Calculated properties

According to r2SCAN+rVV10, monoclinic Cs3LaPm2Te6 (No. 12) has an electron band mass of 0.50 m_0.
According to DFT (r2SCAN), Mg4CdS5 (P3m1) has an electron band mass of 0.40 m_0.
According to DFT (r2SCAN), La8Au2In (C2/m) has an average net Bader charge per La atom of 0.73 e, an average net Bader charge per Au atom of -2.04 e and an average net Bader charge per In atom of -1.77 e.
According to DFT (r2SCAN), TiPd5Cu2 (I4/mmm) has an E_f of -0.4 eV/atom.
At the DFT (r2SCAN) level, monoclinic AgGa2VO6 (No. 15) shows an EFG Vzz (V) of 1.25 ×10²¹ V/m², a vanadium electric field gradient (EFG) asymmetry parameter of 0.09, a magnitude of CQ(V) of 1.58 MHz and a highest nuclear quadrupole resonance frequency of vanadium of 0.338 MHz.
According to DFT (r2SCAN), monoclinic Cs2PuO2F4 (No. 12) has an E_f of -3.1 eV/atom.
According to DFT (r2SCAN), Ti2AlB6 (P6/mmm) has an elastic stiffness C11 of 657 GPa, an elastic stiffness C12 of 75.0 GPa, an elastic stiffness C13 of 52.1 GPa, an elastic stiffness C33 of 463 GPa and an elastic stiffness C44 of 112 GPa.
At the DFT (r2SCAN) level, rhombohedral SrCeN2 (No. 166) shows a r2SCAN-calculated gap in the absence of spin-orbit effects of 1.42 eV.
According to DFT (r2SCAN), tetragonal Ba2Au3ZnGa4 (No. 115) has a calculated Eg (with SOC) of 0.00 eV.
At the DFT (r2SCAN) level, rhombohedral BaZn(CO3)2 (No. 148) shows an electron occupation of the 2p subshell per oxygen atom of 4.9 and a normalized first moment of the occupied O 2p projected density of states about the VBM of -3.08 eV.
According to DFT (r2SCAN), FePd5P (P4/mmm) has a compression modulus of 184 GPa.
At the DFT (r2SCAN) level, orthorhombic Mg6Zn6In (No. 71) shows an average net Bader charge per Mg atom of 1.38 e, an average net Bader charge per Zn atom of -1.20 e and an average net Bader charge per In atom of -0.95 e.
At the r2SCAN+rVV10 shifted to the HSE06 gap level, orthorhombic CsCuZrSeS2 (No. 63) shows a long-wavelength refractive index of 2.68, an electronic dielectric constant of 7.19, a refractive index n (λ = 589 nm) of 3.11, a birefringence Δn at long wavelengths of 0.514, an optical anisotropy Δn (589 nm) of 0.963 and a direct absorption onset at α = 1 μm⁻¹ of 1.24 eV.
At the r2SCAN+rVV10 level, Ba2LaAlS5 (Cmc21) shows a volume per atom of 27 Å3/atom.
According to hybrid DFT (HSE06), monoclinic SmBi3S6 (No. 11) (remark: 4f levels left out) has a calculated minimum direct band gap of 2.00 eV.
At the DFT (r2SCAN) level, hexagonal Sc4MgC2Se (No. 187) shows an EFG Vzz (Mg) of -1.36 ×10²¹ V/m², a magnesium electric field gradient (EFG) asymmetry parameter of 0.00, a magnitude of CQ(Mg) of 6.53 MHz, a highest nuclear quadrupole resonance frequency of magnesium of 1.96 MHz, an EFG Vzz (C) of 0.49 ×10²¹ V/m² and a carbon electric field gradient (EFG) asymmetry parameter of 0.00.